Simulation summary

dried amorphous SiO2, with strained, exposed Si and 1.4 free OH per nm², reaction C4H9S* → C4H8 + SH* at a full inhibitor layer of butanethiol (bound by BuSH → C4H9S* + H*; 0.7 per nm²), 1.45 nm² cell
functional: transition-state theory on HSE06-D3(BJ)//r2SCAN+rVV10
remark: r2SCAN+rVV10 missed its lab check on layers' densities and losses; one patch of a glass that a learned potential made; the slab has a lower form
log10 of the net rate per site in s⁻¹, ignoring competing reactions (150 °C): -14.4
log10 of the net rate per site in s⁻¹, ignoring competing reactions (250 °C): -8.9
log10 of the net rate per site in s⁻¹, ignoring competing reactions (350 °C): -5.1
log10 of the net rate per site in s⁻¹, ignoring competing reactions (450 °C): -2.4

monoclinic ZnGaInO4 (space group P2/m), Zn_In center, with its cations ordered, on the In site with 6 O neighbours at a mean 2.19 Å, net spin 1 μB at charge 0 and 0 μB at charge -1, in a metastable form at charge -1
functional: DD-r2SCAN
mass-weighted displacement ΔQ between the charge states (0/-1): 3.66 amu^½ Å
largest displacement of an atom between the charge states (0/-1): 0.23 Å

cluster of 6 Au atoms on Ru(0001), lowest form found, unreacted with the surface
functional: r2SCAN+rVV10
remark: this method missed its lab check; a larger cell may hold a lower, longer shape; the program warned about an electronic state
binding energy per atom against isolated adatoms (positive if bound): 0.18 eV
energy to detach one atom as an isolated adatom: 0.29 eV
energy per atom relative to the bulk metal: -0.11 eV
binding energy per atom against free atoms (positive if bound): 3.93 eV
energy to split into adsorbed clusters of 4 and 2 atoms: 0.47 eV
energy to split into adsorbed clusters of 3 and 3 atoms: 0.38 eV

Mo(110) surface carrying 28.6 adsorbed hydrogen atoms per nm², with no termination before adsorption, 0.84 nm² cell
functional: r2SCAN+rVV10
remark: a rebuilt layer, which a real surface needn't reach; from a provisional projection
mean ICOHP of the intact back bonds to Mo before the modification (surface Mo bonded to 4 H of the added atoms): -2.27 eV
mean ICOHP of the intact back bonds to Mo after the modification (surface Mo bonded to 4 H of the added atoms): -1.84 eV

monoclinic HfO2 (space group P21/c), Ti_i center, charge +1, spin 1/2, about Ci symmetry, nucleus: O with 1 Ti at 2.02 Å and 3 Hf at 2.15 to 2.17 Å, 2.02 Å from the atom with the most spin, mean of 2 alike
functional: r2SCAN on HSE06 geometries
remark: in a test radical the isotropic part was over 25% off the all-electron value
isotropic ¹⁷O hyperfine coupling a: -1.42 MHz
axial ¹⁷O hyperfine coupling b (A∥ = a + 2b): -4.01 MHz